Calculations on a Nb-for-Si substitution in zincblende SiGe in F-43m (ordered-alloy cell, N↑ − N↓ equivalent to 0 μB with defect charge +1 and 1 μB with defect charge 0) with r²SCAN (remark: one vibration describes it poorly; one charge would lose its carrier to a band; such barriers missed their lab check, and real ones can be far lower) yield a classical capture barrier from the configuration-coordinate curves (hole capture at charge 0) of 0.30 eV.